[r2SCAN meta-GGA] Zr4Ir4Si3Ge (Pm): theoretical density = 11.01 g cm⁻³, average distance from each atom to its closest neighbor = 2.570 Å, cell length a = 6.580 Å, b = 3.980 Å, c = 7.437 Å, β angle of the conventional unit cell = 90.19 °
[GGA-PBEsol] Fe5Ni3Ir3Ga (C2): theoretical density = 12.82 g cm⁻³, average distance from each atom to its closest neighbor = 2.519 Å, cell length a = 12.55 Å, b = 5.163 Å, c = 4.405 Å, β angle of the conventional unit cell = 91.08 °